| Crystal | Symmetry | Case | Theory | Remark | Result |
|---|---|---|---|---|---|
| diamond (C) | - | Ag_{C} center | DD-RSH-CAM | - | d_NN(Ag–C) at q = +2 1.89 Å; Δr(Ag) from the lattice site, q = +2 0.07 Å; d_NN(Ag–C) at q = +1 1.89 Å; Δr(Ag) from the lattice site, q = +1 0.06 Å; d_NN(Ag–C) at q = 0 1.89 Å; Δr(Ag) from the lattice site, q = 0 0.00 Å |
| a 4-atom Bi cluster on Co(0001) | - | lowest form found, unreacted with the surface | RPBE | the same calculation in r2SCAN+rVV10 missed its lab check; a larger cell may hold a lower, longer shape | energy gain per atom on clustering of isolated adatoms (positive if clustering is favorable) 0.12 eV; adatom detachment energy (one atom, final state an isolated adatom) 0.11 eV; E_b/n relative to isolated gas-phase atoms (positive = bound) 3.09 eV; splitting energy into 2-atom + 2-atom adsorbed clusters 0.04 eV |
| a-InGaZnO4 model prepared by cooling at 3 K/ps | - | Ga atom (neighbours O at 1.79, 1.84, 1.89 and 1.95 Å; H at 2.09 Å; nearest metal Ga at 2.90 Å; 2.09 Å from the defect) at interstitial H (charge 0; as H on metal; nearest metals Zn at 1.8 Å, Ga at 2.1 Å, Ga at 2.4 Å, Ga at 2.6 Å and Ga at 3.3 Å) | HSE06 on r2SCAN geometries | a learned potential made the glass; the structure isn't a minimum in HSE06; this form is never the stable one in HSE06 | s contribution to the local spin moment in the PAW sphere -0.006 electrons; p-orbital spin population in the atom's PAW sphere -0.007 electrons; n_d↑ − n_d↓ in the atom's PAW sphere 0.006 electrons |
| diffusion of subsurface N toward the Si-terminated IrSi(011) surface | - | axes b < a < c, 1.3 N atoms/nm², from its most stable site 2.15 to 4.3 Å deep to that up to 2.15 Å deep | r2SCAN+rVV10 + harmonic transition-state theory on rescaled rev-vdW-DF2 geometries and vibrations | not checked against measurements; a whole plane shifted sideways, so it may depend on the slab's size | base-10 logarithm of the rate constant in s⁻¹ at 200 °C -2.6; base-10 logarithm of the rate constant in s⁻¹ at 300 °C 0.1; base-10 logarithm of the rate constant in s⁻¹ at 400 °C 2.1 |
| the reaction Ti(NH)F2* → TiF2* + NH* on N/Ti-terminated TiN(100) | - | - | rev-vdW-DF2 | this method missed its lab check; the barrier may be too low, as DFT didn't follow the whole path | transition-state energy relative to the adsorbed reactant 2.48 eV |
| amorphous HfO2 between TiN(001) electrodes with 5.2 more O per nm² | - | N atom (bonded to 1 Al at 1.86 Å and 3 Ti at 1.97 to 2.03 Å; bonded to the added Al; in the electrode's outer plane) at Al on Ti's site (0.9 Å outside the electrode's outer plane) in a stack | PBEsol ΔSCF on r2SCAN geometries | atoms' shifts narrowly missed their lab check; one small model of the interface; the stack has a lower, rebuilt form; includes a wider rearrangement of the stack; atoms move off their sites | binding energy of the nitrogen 1s core level from the Fermi energy, calibrated using one experimental line 396.04 eV; N 1s BE shift vs. the mean BE inside the defect-free electrode -1.46 eV; initial-state contribution to the N 1s core-level shift relative to the mean line position inside the electrode without the defect -1.57 eV; N 1s final-state shift vs. the mean peak position in the electrode interior in the absence of the defect 0.11 eV |
| the reaction Al(CH3)Br* → Al(CH3)* + Br* on Mo(110) | - | - | RPBE//rev-vdW-DF2 | a bond is so stretched that an adsorbate may be little more than its pieces | transition-state energy relative to the adsorbed reactant 0.00 eV |
| NH2/NH3-terminated AlN(0001), with NH2 on 3/4 and NH3 on 1/4 of the topmost Al atoms | - | reaction N-H* + Hf(NEtMe)4 → N-Hf(NEtMe)3* + HNEtMe (Hf(NEtMe)4 = tetrakis(ethylmethylamido)hafnium), 1.00 nm² cell | r2SCAN+rVV10 | not checked against measurements; the polar slab has an unscreened field | reaction energy to the adsorbed products, relative to the separated reactants -0.18 eV; E(separated products) − E(separated reactants) 0.27 eV; reaction energy between isolated reactants and isolated products, surface annealed -1.39 eV; energy of desorption of the volatile product 0.44 eV |
| reaction of Sn(OH)2F–OSn(OH)3 (model compound for SnO2) with HF and the H3O⁺ ion that cleaves the Sn–O linkage in water | - | 3 further explicit waters, etchant at 1 mol/L, its parts already together, a path on which the metal first binds the new group | ωB97M-V/SMD//B3LYP-D4 | this method missed its lab check; the vibrations don't confirm a saddle; includes the metal's uptake of water; the metal may hold too few waters; forms with a further bridge, which can be much lower, were left out | ΔG(separated reactants → TS1) for Sn-F formation with 2 H transfers at 25 °C -91.6 kJ mol⁻¹ |
| c-In2O3 | - | Cr_{In} center, charge 0, spin 3/2, on the In site with 6 O at a mean 2.18 Å, about S6 symmetry, nucleus: O with 4 In at 2.13 to 2.22 Å, 4.02 Å from the atom with the most spin, mean of 6 alike | r2SCAN on HSE06 geometries | in a test radical the isotropic part was over 25% off the all-electron value | a_iso(¹⁷O) -0.26 MHz; ¹⁷O dipolar hyperfine coupling T (A∥ = a_iso + 2T) -0.16 MHz |
| reaction W(N(CH3)2)* + O* → W(CH3NCH2)* + OH* on W(110) | - | - | harmonic transition-state theory on optB88-vdW//rev-vdW-DF2 | the same calculation in rev-vdW-DF2 missed its lab check on barriers | log10 of the site-normalized forward rate constant in s⁻¹ at unit coverages, 200 °C -5.2; log10 of the site-normalized forward rate constant in s⁻¹ at unit coverages, 300 °C -2.1; log10 of the site-normalized forward rate constant in s⁻¹ at unit coverages, 400 °C 0.0; log10(k_rev/s⁻¹) at 300 °C, per site at unit coverages 3.8 |
| Ag4/Ta(110) | - | lowest heaped or upright form | r2SCAN+rVV10 | - | shortest Ag-Ag distance in the cluster 2.73 Å; min. distance to a surface tantalum atom 2.74 Å; cluster net charge from Bader analysis -1.20 e; net Hirshfeld spin moment of the cluster 0.0 μB; E_adh, frozen free-cluster reference (positive = bound) 8.53 eV |
| Ru(0001), with a full layer of H in fcc hollows | - | Cl atom (bonded to Ru of the surface) of reacted Cl2 (split into 2 × Cl (on Ru)), coverage 0.99 per nm² | r2SCAN on r2SCAN+rVV10 geometries | other products may be lower | ground-state Bader charge of Cl -0.49 e; final-state partial charge on Cl from Bader analysis, including the charge of the core hole 0.01 e; ΔN_Bader of the adsorbate (core-hole state minus ground state, overestimates charge transfer) 0.55 |
| SiC | P63mc | Zr on Si's site at the quadruple Shockley stacking fault (4,4) on (0001), 4H polytype, Zhdanov numbers counted towards the Si face, charge 0, relative to its cubic site in the bulk | PBEsol on rescaled r2SCAN geometries (VASP) | not checked against measurements | relative defect energy ΔE at a hexagonal (h) site 0.9 Å from the fault mid-plane towards the anion-polar face 0.220 eV; relative energy of the site with local cubic stacking 1.6 Å from the fault midplane on the cation-face side 0.011 eV |
| B1 P1 | F-43m, no. 216 | Frank partial bounding an intrinsic stacking fault, Burgers vector 1/3⟨111⟩, line along ⟨110⟩, fault plane (111), lowest core structure found, dipole array with cores 13 Å apart | HSE06 on r2SCAN geometries | this method missed its lab check | highest occupied electronic state of the two cores, referenced to the bulk valence band edge (bulk E_g = 1.96 eV) 0.40 eV; LUMO energy above the bulk valence-band edge, both cores considered, with a bulk bandgap of 1.96 eV 1.47 eV |
| gaseous As(NH2)3 | - | name: triaminoarsine | binary-encounter-Bethe (BEB) theory on Hartree-Fock orbitals with an ωB97M-V threshold | not checked against measurements | total electron-impact ionization cross section at 70 eV 11.2 Å²; total electron-impact ionization cross section at 100 eV 10.9 Å²; total electron-impact ionization cross section at 200 eV 8.68 Å²; total electron-impact ionization cross section at 500 eV 5.10 Å²; total electron-impact ionization cross section at 1000 eV 3.09 Å² |
| gas-phase reaction Zn(NH2)(NMe2) → Zn(NH2) + NMe2 | - | - | PBE0-D3(BJ) | - | length of the Zn-N bond to the dissociating ligand before dissociation 1.791 Å; cumulative Wiberg-Mayer bond order of the leaving ligand to the remaining fragment 0.52; relaxed force constant of the bond that breaks 366 N/m; net Bader charge on the leaving group in the reactant -0.54 e; non-ZPE-corrected dissociation energy to fragments in their unrelaxed geometries 291 kJ mol⁻¹ |
| the aqueous cleavage of the Si-N bond of Si(NHSiH3)2(OH)-NHSiH3 (a cluster model of silicon nitride) by HF2⁻ with NH4⁺ | - | 3 further explicit waters, etchant at 1 mol/L, its parts already together, associative path | LC-ωPBE-D3(BJ)/SMD//B3LYP-D4 | this method missed its lab check; the change with temperature is unreliable; ωB97M-V's Si-N barriers are far below those from measured etch rates | log₁₀(k_TST/s⁻¹) per bond (80 °C, [preassociated etchant] = 1 M) 2.7 |
| amorphous SiO2 with 4.1 OH per nm² | - | reaction O-H* + SiH3Cl → O-SiH3* + HCl, 1.45 nm² cell | r2SCAN+rVV10 | one patch of a glass that a learned potential made; the reference surface relaxed to a lower form; the slab has a lower form | H–Cl separation at the saddle point for the bond that forms 2.31 Å; Si–O separation at the saddle point for the bond that forms 1.98 Å; d_TS(O–H) of the bond cleaved in the reaction 0.97 Å; d_TS(Si–Cl) of the bond cleaved in the reaction 2.35 Å; lower bound on the imaginary frequency of the transition state 109 1/cm; zero-point energy difference between the transition state and the separated reactants 0.05 eV |
| W(CO)6 on clean Ge(100)-p(2×2) with buckled dimers | - | coverage 0.78 per nm², intact | HSE06-D3//r2SCAN+rVV10 | the same calculation in r2SCAN+rVV10 missed its lab check; at best metastable, as a reacted form is lower in r2SCAN+rVV10 | energy of adsorption, negative when adsorption is favorable -0.70 eV |
| monoclinic ZrO2 | P21/c | interstitial Zr, in its lowest form at each charge | HSE06 | the supercell may bias an open shell's anisotropy; not checked against measurements | strain derivative of the defect formation energy, dE_f/dε, for biaxial tension in the (001) plane, q = +3, E_F at the VBM -185 meV/%; strain derivative of the defect formation energy under uniaxial tension along [100], charge state +3, Fermi level at the VBM -30 meV/% |
| RuAl(110) slab, initially bare, with H surface coverage of 12.0 atoms per square nanometre | - | reaction 1/2 H2(g) → H(surface), 1.00 nm² cell | r2SCAN+rVV10 | this method missed its lab check; r2SCAN+rVV10's magnetism here may be an artefact | mean energy change of the reaction on going from zero to this coverage -0.71 eV; mean energy change of the reaction on going from 8.0 nm⁻² to this coverage -0.45 eV |
| indium- and yttrium-codoped wurtzite AlN, with 12.5% and 12.5% of cation sites occupied, respectively | - | stress-free, one quasi-random Al36In6Y6N48 cell | r2SCAN+rVV10 | - | N effective coordination number 3.6; average bond length of N 1.938 Å |
| an N vacancy near the interface of Al2SiO5 on GaN(0001) | - | 1.5 Å into the GaN from interface 1, the Ga face, (0001), of GaN against Al2SiO5, total charge +1, reaction: the N vacancy + H2 → 2 H on its cations | r2SCAN + harmonic transition-state theory | one path at one site in one model; only H's modes are counted; no tunnelling; not checked against measurements | hydrogen-to-deuterium isotope effect on the forward reaction rate at 125 °C 2.9; hydrogen-to-deuterium isotope effect on the forward reaction rate at 400 °C 2.2; hydrogen/deuterium rate ratio of the back reaction at 125 °C 1.5; hydrogen/deuterium rate ratio of the back reaction at 400 °C 1.4 |
| amorphous In-Ga-O with In:Ga = 1:1 | - | O atom (of a hydroxyl; neighbours In at 2.26 Å (which has 6 O), In at 2.28 Å (5 O), In at 2.33 Å (6 O); H at 0.980 Å; 0.98 Å from the defect) at interstitial H (charge +1; as a hydroxyl; nearest metals In at 2.7 Å, In at 2.7 Å, Ga at 2.8 Å, In at 2.8 Å and In at 2.9 Å), 1 eV broadening, energy scale calibrated to ZnO's measured peak | r2SCAN with a full core hole | not checked against measurements; a learned potential made the glass; includes a lasting rearrangement of the glass | O K-edge XANES peak height (absolute cross section, peak 1 of 2) 1.06 Mb; O K-edge XAS peak cross-section (peak 2 of 2) 1.25 Mb |
| single gas-phase pair of neutral Sb and Lu atoms | - | lowest electronic state found, positive if the Lu end is positive | scalar-relativistic r2SCAN | - | dipole moment at R = 0.4 Å 3.08 D; dipole moment at R = 0.45 Å 1.75 D; dipole moment at R = 0.5 Å 3.80 D; dipole moment at R = 0.6 Å 5.24 D; dipole moment at R = 0.7 Å 5.13 D; dipole moment at R = 0.8 Å 5.87 D |
| rutile TiO2 with 1 Hf for Ti in 8 formula units | - | (101) film clamped to the lattice of IrO2, space group P-1, the ideal rutile cell's axes, single domain at 0 K and fixed strain | LDA | the same calculation in r2SCAN+rVV10 missed its lab check; for one orientation of the dopants; undoped rutile TiO2 comes out much too soft | relative permittivity normal to the film between −1 and +1 MV/cm 215; induced polarization along the film normal at E = 1 MV/cm 18.99 μC/cm2; energy stored per unit volume at a through-thickness field of 1 MV/cm 7.37 J/cm³ |
| a-Si3N4 with 4.3 NH2/nm² and 4.3 NH/nm² | - | HfCl4 adsorbed on a full inhibitor layer of 2,2,6,6-tetramethyl-3,5-heptanedione (enol) (bound by Hthd + NH2* → C11H19O2* + NH3; 1.7 per nm²), 1.16 nm² cell | optB88-vdW//r2SCAN+rVV10 | not checked against measurements; one patch of a glass that a learned potential made; the slab has a lower form | ΔE_ads for the molecularly adsorbed state (negative = stable) -0.56 eV |
| Ti_Ga-H complex near the a-Al2O3/a-InGa3Zn2O8 interface | - | 2.2 Å into the amorphous InGa3Zn2O8 from interface 1 | TASK | one site in one model; the glass itself may hold the carrier; the same calculation in HSE06 missed its lab check | ε(+2/+1) − E_VBM, a-InGa3Zn2O8 2.53 eV; ε(+1/0) − E_VBM, a-InGa3Zn2O8 1.93 eV |
| single gas-phase pair of neutral F and Zr atoms | - | lowest electronic state found, relative to the separate atoms | scalar-relativistic PBE0 | not checked against measurements | pair interaction energy at an interatomic distance of 0.15 Å 11789.0 eV; pair interaction energy at an interatomic distance of 0.2 Å 6925.1 eV; pair interaction energy at an interatomic distance of 0.25 Å 4356.5 eV; pair interaction energy at an interatomic distance of 0.3 Å 2850.9 eV; pair interaction energy at an interatomic distance of 0.35 Å 1937.8 eV; pair interaction energy at an interatomic distance of 0.4 Å 1366.6 eV |
| clean Ru(0001) surface versus an a-SiO2 surface with 4.1 OH groups per nm² | - | initial uptake of tricarbonyl(trimethylenemethane)ruthenium after the inhibitor acetic acid (100 Pa; a full layer wherever it stays), precursor at 10 Pa | transition-state theory on r2SCAN+rVV10 (no better than guessing on published processes) | this method missed its lab check on sticking probabilities; first steps on ideal surfaces, not a film's selectivity; one patch of a glass that a learned potential made; the reference surface relaxed to a lower form; the slab has a lower form; this approach missed its lab check on selectivity; uptake on Ru(0001) is rough; uptake on SiO2 may be too high | log10 of the uptake selectivity for Ru(0001) over SiO2 (ratio of rates) at 150 °C -7.9; log10 of the uptake selectivity for Ru(0001) over SiO2 (ratio of rates) at 250 °C -6.3 |
| AlMe2Cl adsorbed on GaAs(100)-(2×2), ending in As dimers with one H each | - | coverage 0.78 per nm², intact | r2SCAN+rVV10 | - | substrate deformation energy E_def,sub 0.13 eV; molecular deformation energy on adsorption 0.32 eV; interaction energy of the deformed adsorbate and surface -1.58 eV; E_c^nl contribution to E_ads -0.34 eV |